First-principles data

According to r²SCAN+rVV10, BaAu2F4 in P4/mmm has a theoretical density of 7.69 g/cm3, a ΔE vs. competing phases of 106 meV/atom and an atomisation energy per atom of 4.12 eV per atom.
At the DFT-PBE level, Ba2CdP2 in Cmc21 shows a theoretical density of 4.82 g/cm3, a ΔE vs. competing phases of -56 meV/atom and an atomisation energy per atom of 3.21 eV per atom.
At the r²SCAN+rVV10 level, hexagonal CuTa$_{2}$NbS$_{6}$ in P6$_{3}$22, hexagonal (spin-paired calculation) shows a theoretical density of 6.72 g/cm3, an atomisation energy per atom of 5.75 eV per atom and a density of states at the Fermi level of 0.55 per eV per atom.
At the DFT-PBE level, CuNiS4 in P2/m shows a theoretical density of 4.36 g/cm3, an atomisation energy per atom of 3.60 eV per atom and a density of states at the Fermi level of 0.53 per eV per atom.
At the DFT (r2SCAN) level, orthorhombic Rb$_{2}$TlInH$_{4}$ in Amm2, orthorhombic shows a theoretical density of 4.28 g/cm3, a ΔE vs. competing phases of 23 meV/atom and an atomisation energy per atom of 2.08 eV per atom.
When BiAlO3 (R3c) is measured, the density is 8.201 g/cm³ (perovskite, from unit-cell volume). At the vdW-DF3-opt2 level, rhombohedral BiAlO$_{3}$ shows a theoretical density of 8.48 g/cm3 and a ΔE vs. competing phases of 20 meV/atom.
According to r²SCAN+rVV10, tetragonal SrNd$_{2}$Se$_{4}$ in I$\bar{4}$2d, tetragonal has a theoretical density of 6.30 g/cm3 and a ΔE vs. competing phases of -3 meV/atom.
According to DFT-PBE, HfCoGa in Pnma has a theoretical density of 11.01 g/cm3, a ΔE vs. competing phases of 29 meV/atom, an atomisation energy per atom of 5.20 eV per atom and a density of states at the Fermi level of 0.68 per eV per atom.